Simulation summary

| formula | symmetry | case | functional | remark | result |
|---|---|---|---|---|---|
| wurtzite GaN | P63mc, #186 | defect pair of a Zn dopant on a Ga site and a N vacancy defect, net spin 0 μB at charge +2 and 1 μB at charge +1 | DD-r2SCAN | one charge is never the lowest (negative U); such barriers missed their lab check, and real ones can be far lower | Marcus barrier for electron capture in charge state +2 0.64 eV; classical activation energy for hole capture at charge +1, from the CC diagram 0.03 eV; Marcus hole-capture barrier, q = +1 0.02 eV |
| Zr | P63/mmc | Mn on Zr's site at the prismatic ⟨a⟩ edge dislocation, Burgers vector 1/3⟨11-20⟩, line along [0001], glide plane (1-100), one defect per 10.2 Å of line | RPBE on PBEsol geometries | the same calculation in r2SCAN missed its lab check in other metals | defect–dislocation interaction energy, with attraction counted as positive 0.46 eV |
| hydrogen-terminated germanium (110) with one Ge-H bond per top-layer atom | - | etch step (*Ge)(*GeH)2Ge• + COF2(g) → (*Ge)(*GeH)2GeF + COF(g) (the dangling bond taking F from COF2), 1.36 nm² cell | r2SCAN+rVV10 | this method missed its lab check on barriers; semilocal DFT tends to lower or remove radicals' barriers | energy barrier from the adsorbed reactants to the transition state 1.23 eV; barrier height relative to the separated reactants 1.04 eV; reverse barrier from the adsorbed products 0.86 eV; overall energy barrier (largest increase from any state to a subsequent one, including desorption) 1.23 eV |
| intermediate of the gas-phase silylation Ni(CH2CHCH2)Cp + Si2Cl6 → Ni(SiCl3)Cp + SiCl3CH2CHCH2 | - | singlet, whose only reacting bonds are the old Ni-C and the new Ni-Si | ωB97X-D3(BJ) | - | Si–C distance (bond formed in the reaction) 2.85 Å; Si-C MBO (bond formed on reaction) 0.10 |
| gaseous W(CO)4(NCMe) | - | name: (acetonitrile)tetracarbonyltungsten | ωB97M-V//ωB97X-D3(BJ) | not checked against measurements; the ion may have a lower form | AEA 1.36 eV |
| near-interfacial V_O in an amorphous La2O3/SiO2 bilayer, both layers amorphous | - | 3.1 Å into the amorphous La2O3 from interface 1, at a site bonded to 4 La | DFT-HSE06 | one site in one model | total spin magnetic moment (q = +2) 0.00 μB; minimum La–La distance across the vacancy (q = +2) 4.10 Å |
| amorphous In-Zn-O with In:Zn = 5:1 | - | Zn atom (bonded to 5 O; to 4 O without the defect; 2.80 Å from the defect) at interstitial H (charge -1; as a hydroxyl; nearest metals Zn at 2.5 Å, Zn at 2.6 Å, In at 2.7 Å, In at 2.7 Å and In at 2.8 Å) | HSE06 on r2SCAN geometries | such values missed their lab check; a learned potential made the glass; it may ionize in a larger cell; metals trap two of the electrons, and in HSE06 such forms are almost never as stable as charge +1 | ⁶⁷Zn quadrupolar coupling constant C_Q 18.8 MHz |
| reaction Rh(EtCp)(cod)* → Rh(cod)* + (EtCp)* on Rh(111) precovered with 10.2 H per nm² | - | 1.57 nm² cell, cod: 1,5-cyclooctadiene | harmonic transition-state theory on r2SCAN+rVV10//rev-vdW-DF2 | the same calculation in rev-vdW-DF2 missed its lab check on clean surfaces' barriers; the path may rise further; any barrier to entering the layer is left out; only an estimate, as no saddle converged; the slab's lower magnetic state isn't used; may be too fast, as any rise to the separated fragments isn't counted | decadic logarithm of the reactive sticking coefficient at 300 °C in the absence of blocking by the layer 0.0 |
| rhombohedral MoS2 | - | Y dopant on a Mo site | DFT-HSE06 | a charge may not be stable; not checked against measurements | transition level ε(2−/3−) measured down from the CBM 0.15 eV |
| non-crystalline In–Ga–Zn oxide with [In]:[Ga]:[Zn] = 1:4:1 | - | O atom (bonded to 1 In, 2 Ga and 1 Zn; 3.08 Å from the defect) at interstitial H (charge +1; as a hydroxyl; nearest metals Ga at 2.2 Å, Zn at 2.4 Å, Ga at 2.7 Å, In at 2.8 Å and In at 2.9 Å) | DFT-r2SCAN | not checked against measurements; a learned potential made the glass; without the cell's charged background, about 0.2 eV higher per unit of positive charge; with the core hole its sign may differ | initial-state contribution to the O 1s binding energy shift from the average over O atoms in the defect-free film 0.26 eV; defect-induced initial-state shift in the O 1s binding energy of the same atom 0.16 eV |
| SiH2(NEt2)2 adsorbed on 4H-SiC(0001), with one H on each top Si atom | - | coverage 0.64 per nm², intact | rev-vdW-DF2//r2SCAN+rVV10 | not checked against measurements | adsorption energy, defined as E(adsorbate/surface) − E(surface) − E(free adsorbate) -0.49 eV |
| hydroxylated monoclinic ZrO2 (-111) facet with 4.5 μ-OH groups per nm² | - | Ti atom (in Cl3Ti; bonded to 3 Cl, and to 2 O of the surface) of the adsorbed product of the step O-H* + TiCl4 → O-TiCl3* + HCl, coverage 0.75 per nm² | r2SCAN on r2SCAN+rVV10 geometries | the product may have lower forms | Q_Bader of Ti (ground state) 2.11 e |